Simulation summary

compound; system; method; remark; result
otherwise H-terminated Ge(001)-(2×1); reaction BCl3(g) → BCl2* + Cl* (dissociative adsorption) at the two atoms of one dimer (bare Ge and bare Ge), lateral cell area of 2.56 nm²; RPBE//r2SCAN+rVV10; not checked against measurements; "reactant adsorption energy (negative if bound) 0.18 eV; energy of reaction, from isolated reactants to product -0.68 eV"
Ni/Si-terminated NiSi(010) with one Ni atom 0.1 Å below the surface replaced by Ga; indexed with b < a < c, Ga off-site after relaxation; rev-vdW-DF2; -; "height h of Ga above the top atoms of the bare surface 0.68 Å; off-site displacement of Ga 1.01 Å; minimum Ga–Ni interatomic distance 2.40 Å; minimum Ga–Si interatomic distance 2.68 Å; partial charge on Ga from Bader analysis 0.29 e; maximum relaxation distance of any host atom 1.11 Å"